diamond-cubic Ge, C–F defect pair (C_Ge–Fᵢ), at the measured lattice, charge -1, C2v symmetry, local vibrational mode: the highest of 3 | RPBE (remark: the cell may be too small) | harmonic wavenumber (64-site cell, one k-point) 552 cm-1
hydroxylated (101) face of α-cristobalite SiO₂ with 4.9 OH nm⁻² present as single silanols, band of the symmetric C-H stretch of CH3 bonded to N (2 modes per cell) at the reacting site before the step O-Hf(C5H5)(NMe2)(OH)* + H2O → O-Hf(C5H5)(OH)2* + HNMe2 (earlier: HfCp(NMe2)3 binds at O-H and loses NMe2 as HNMe2, then H2O replaces the grafted group's NMe2 with OH, releasing HNMe2), in-plane cell area of 1.6 nm² | rev-vdW-DF2 (remark: such values missed their lab check in r2SCAN+rVV10) | harmonic wavenumber (intensity-weighted mean) 2866 cm-1
OH-terminated monoclinic HfO₂(001) (7.6 bridging OH nm⁻²), band of the O-H stretch of OH bonded to two Hf (2 modes per cell) at the reacting site after the step O-H* + O-HfCl3* → (O)2HfCl2* + HCl (earlier: HfCl4 binds at O-H and loses Cl as HCl; one surface proton had also moved), in-plane cell area of 1.1 nm² | rev-vdW-DF2 (remark: such values missed their lab check in r2SCAN+rVV10; the product may have lower forms) | harmonic wavenumber (intensity-weighted mean) 3697 cm-1
Ru(0001) covered by a quarter monolayer of hcp-hollow O in a (2×2) structure, band of the umbrella of CH3 bonded to C (one mode per cell) at the reacting site after the step Pt(MeCp)Me3 → Pt(MeCp)Me2* + Me*, in-plane cell area of 1.0 nm² | rev-vdW-DF2 (remark: such values missed their lab check in r2SCAN+rVV10; the product may have lower forms) | harmonic wavenumber 1360 cm-1
amorphous Si₃N₄ slab bearing 4.3 NH₂ and 4.3 NH per square nanometer of surface, band of the N-H stretch of NH bonded to Hf and Si (one mode per cell) at the reacting site after the step N-H* + HfCl4 → N-HfCl3* + HCl, in-plane cell area of 1.2 nm² | r²SCAN+rVV10 (remark: such values missed their lab check in r2SCAN+rVV10; one small patch, and a learned potential made the glass; the product may have lower forms) | harmonic wavenumber 3542 cm-1 | anharmonic wavenumber (Morse estimate) 3384 cm-1 | harmonic wavenumber with D in place of H 2590 cm-1